{"formula": "lanthanum vanadate (LaVO4)", "sg": "I41/a", "case": "(001) surface, 11.9 Å film", "xc": "r2SCAN meta-GGA", "VBM depth below vacuum [eV]": 7.06}
{"formula": "Mn2Ge", "sg": "I4/mmm", "case": "(001) surface, 12.3 Å film", "xc": "GGA-PBEsol", "surface energy per unit area [J/m^2]": 1.09}
{"formula": "AlGaO5Ti", "sg": "Cmc21", "xc": "GGA-PBEsol", "E_f [eV atom⁻¹]": -2.75}
{"formula": "Ni3PtSi4", "sg": "P21/m", "case": "(010) surface, 8.5 Å film", "xc": "r2SCAN+rVV10", "surface energy per unit area [J/m^2]": 2.10}
{"formula": "GePdTe", "sg": "P213", "case": "neutral Ge on the Te site (Ge(Te)), 24-atom cell", "xc": "r2SCAN+rVV10", "electronic density of states near the Fermi level (within about 0.4 eV) [states/eV per atom]": 0.340}
{"formula": "Hf2NbVN4", "sg": "Cm", "case": "(010) surface, 4.7 Å film", "xc": "r2SCAN+rVV10", "calculated band gap [eV]": 0.00}
{"formula": "RbS2Sb", "sg": "P-1", "xc": "DFT-LDA", "calculated largest energy gap near the Fermi level [eV]": 1.491, "calculated energy gap between occupied and unoccupied states [eV]": 1.491}
{"formula": "GePdY2", "sg": "P21/m", "case": "(010) surface, 12.8 Å film", "xc": "r2SCAN+SOC", "electronic density of states near the Fermi level (within about 0.2 eV) [states/eV per atom]": 0.323}
{"formula": "Mg2SnGe2O8", "sg": "C2/m", "xc": "HSE12s", "remark": "doubtful: it includes the strain energy of another functional's geometry", "mixing enthalpy with respect to C2/m Mg2Ge3O8 and C2/m Mg2Sn3O8 [meV per atom]": 24.69}
{"formula": "Ba2Cu3O5", "sg": "Immm", "case": "(010) surface, 7.9 Å film", "xc": "HISS", "remark": "doubtful: it includes the strain energy of another functional's geometry", "surface energy per unit area [J/m^2]": 0.68}
{"formula": "Ba8Pt3Rh", "sg": "R-3m", "case": "neutral Ba self-interstitial (Ba(i)), 24-atom cell", "xc": "HSE06 hybrid DFT", "electronic density of states near the Fermi level (within about 0.4 eV) [states/eV per atom]": 0.625}
{"formula": "CaSc4Zn5", "sg": "P4/mmm", "case": "(101) surface, 13.2 Å film", "xc": "HISS", "calculated band gap [eV]": 0.00}
{"formula": "Ge5HfN8", "sg": "R-3m", "case": "P substitutional on N (P(N)) (next to 4 Ge), 1 in 16", "xc": "HSE06 hybrid DFT", "calculated largest energy gap near the Fermi level [eV]": 1.315, "calculated energy gap between occupied and unoccupied states [eV]": 1.315}
{"formula": "CoGaRuV", "sg": "F-43m", "xc": "HSE06 hybrid DFT", "remark": "doubtful: it includes the strain energy of another functional's geometry", "E_f [eV atom⁻¹]": -0.50}
{"formula": "Br6CaKNaSr", "sg": "R3", "xc": "GGA-PBEsol", "E_f [eV atom⁻¹]": -2.04}
{"formula": "AgBaZn2", "sg": "R-3m", "case": "(11-20) surface, 9.0 Å film", "xc": "HISS+SOC", "calculated band gap [eV]": 0.00}
{"formula": "Hf2ScSi2", "sg": "P4/mbm", "xc": "GGA-PBEsol", "lowest ω_opt(Γ) (< 0 if imaginary) [1/cm]": 101.1}
{"formula": "Al4IrNi2Pt", "sg": "I4mm", "xc": "HSE06 hybrid DFT", "electronic density of states near the Fermi level (within about 0.2 eV) [states/eV per atom]": 0.321}
{"formula": "Cs3SnPSe7", "sg": "P-1", "xc": "HSE06 hybrid DFT", "calculated largest energy gap near the Fermi level [eV]": 2.385, "calculated energy gap between occupied and unoccupied states [eV]": 2.385, "experiment": "band gap 2.09 eV (triclinic)"}
{"formula": "Hf3O", "sg": "P6322", "case": "(11-20) surface, 8.3 Å film", "xc": "HSE06 hybrid DFT", "remark": "doubtful: it includes the strain energy of another functional's geometry", "surface energy per unit area [J/m^2]": 2.67}
{"formula": "ZnGa6SnN8", "sg": "Pm", "xc": "r2SCAN+D3(BJ)", "calculated largest energy gap near the Fermi level [eV]": 1.124, "calculated energy gap between occupied and unoccupied states [eV]": 1.124}
{"formula": "AuCu4Zn4", "sg": "I4/mmm", "case": "In substitutional on Zn (In(Zn)), 1 in 12", "xc": "r2SCAN meta-GGA", "cell length a [Å]": 7.942, "c lattice constant [Å]": 3.834, "avg. dopant–NN distance (12 neighbors) [Å]": 2.735, "relative change in mean atomic volume [%]": 2.376}
{"formula": "Cu2In2Pd2TiZr", "sg": "P-4m2", "case": "Cd substitutional on In (Cd(In)) (14-fold site), 1 in 8", "xc": "r2SCAN meta-GGA", "electronic density of states near the Fermi level (within about 0.4 eV) [states/eV per atom]": 0.483}
{"formula": "Cr2O3", "sg": "Immm", "case": "(010) surface, 7.7 Å film", "xc": "PBEsol+DMFT", "remark": "not the ground state", "largest paramagnetic-state d-shell local moment at long times [μ_B]": 2.892, "largest instantaneous d-electron local moment [μ_B]": 3.034}